Calculated properties

- A15 Nb₃Ir: PBEsol + SOC phonon-limited resistivity at 300 K 52.0 μΩ cm
- Ag₆SiO₄(SeO₄) [#141], 300 K: r2SCAN meta-GGA lattice thermal conductivity (a) 1.1 W/(m K), lattice thermal conductivity (b) 1.1 W/(m K), lattice thermal conductivity (c) 1.2 W/(m K)